r2SCAN+D4 gives Hf₂PtSe₄S₂ (No. 164) a lattice thermal conductivity in r2SCAN with dispersion forces at 300 K in the best direction of 24.3 W/(m K) and a share of the heat-carrying phonons' scattering that is by four-phonon collisions at 300 K by the Boltzmann equation in r2SCAN of 7 %.